DFT results

compound, space group, case, functional, average nearest-neighbor outward relaxation at the defect site [angstrom], maximum displacement of a host atom from its unrelaxed position [angstrom]
monoclinic Al₅Mg₇Ba, "Cm, no. 8", "neutral V(Al) defect (next to 3 Al and 7 Mg), 26-atom cell", r²SCAN, -0.015, 0.087
rhombohedral Zr₂Ti₄C₅, "R3̄m, no. 166", "neutral V(C) defect (5-fold site), 33-atom cell", r²SCAN, -0.034, 0.257
cubic Cu₇Ir, "Fm3̄m, no. 225", "neutral V(Ir) defect, 32-atom cell", r²SCAN, -0.045, 0.045
tetragonal MgCaRb₂Sb₂, "P4̄m2, no. 115", "neutral V(Sb) defect, 24-atom cell", r²SCAN, -0.094, 0.227